## CdHgSeTe (P3m1)
DFT-PBEsol results
formation enthalpy: -0.30 eV atom⁻¹

## Cs<sub>2</sub>TaBiS<sub>6</sub> (Fm-3m)
RPBE results
formation enthalpy: -0.55 eV atom⁻¹

## CsNa<sub>2</sub> (P6<sub>3</sub>/mmc)
PW91 results
formation enthalpy: -0.08 eV atom⁻¹

## lithium titanium tungsten fluoride Li2TiWF12 (R-3m, #166)
PET-MAD-S 1.6+D3(BJ) (machine-learned potential) results
formation enthalpy: -3.20 eV atom⁻¹

## WPbS2Se2 (P3m1)
rev-vdW-DF2 results
formation enthalpy: -0.12 eV atom⁻¹

## RbSrCrO3 (Cmce)
PBE+U results
formation enthalpy: -2.27 eV atom⁻¹

## WMoS2Se2 (P-6m2)
DFT (LDA) results
remark: doubtful: it includes the strain energy of another functional's geometry
formation enthalpy: -0.83 eV atom⁻¹

## Ba<sub>2</sub>FeTaO<sub>6</sub> (P4/mmm), ferromagnetic order
DFT-PBEsol results
remark: doubtful: it includes the strain energy of another functional's geometry
formation enthalpy: -2.65 eV atom⁻¹

## Ni<sub>4</sub>GeSi<sub>3</sub> (R3)
PET-OMat-S (machine-learned potential) results
formation enthalpy: -0.32 eV atom⁻¹

## SrCaRuO4 (I4mm)
DFT-PBE results
formation enthalpy: -2.10 eV atom⁻¹

## Mg<sub>3</sub>ZnO<sub>4</sub> (Cmmm)
DFT-PBE results
formation enthalpy: -2.33 eV atom⁻¹

## PbSiGe<sub>2</sub> (Pmm2)
DFT-PBEsol results
formation enthalpy: 0.24 eV atom⁻¹